crystal	system	theory	remark	result
electrically neutral 180° domain boundary in monolayer SnGeS₂ (SnS type) whose upper half holds Ge and S and lower half Sn and S	started between two rows, two walls per 10 cells	DFT-LDA	not checked against measurements; the wall may be at a saddle, and functionals differ widely	domain-wall energy per unit length (negative when stripes are favoured) 42.31 meV/Å; DW width, steepest-gradient estimate between rows 5.3 Å; max. polar off-centering between DWs divided by the monodomain value 1
uncharged 180° domain wall in an SnS-type monolayer of Sn2STe (Sn and S above, Sn and Te below)	started on a row with a lower metal, two walls per 10 cells	DFT-LDA	not checked against measurements; the wall may be at a saddle, and functionals differ widely	domain-wall energy per unit length (negative when stripes are favoured) 27.87 meV/Å; DW width, steepest-gradient estimate between rows 5.0 Å; max. polar off-centering between DWs divided by the monodomain value 0.99
electrically neutral 180° domain boundary in a monolayer of GeS in the SnS structure type	at -2% strain along the armchair axis with the other axis held, started between two rows, two walls per 6 cells	GGA-PBEsol	not checked against measurements; the wall may be at a saddle, and functionals differ widely	domain-wall energy per unit length (negative when stripes are favoured) 42.65 meV/Å; max. polar off-centering between DWs divided by the monodomain value 0.67